Calculated properties

According to PBEsol, a sheet of Ge3Sb6Se2STe9 (remark: doubtful: the cell and its end members may not have kept one structure) has a mixing energy relative to isostructural GeSb2SeTe3 and GeSb2STe3 sheets of 1.880 meV/atom.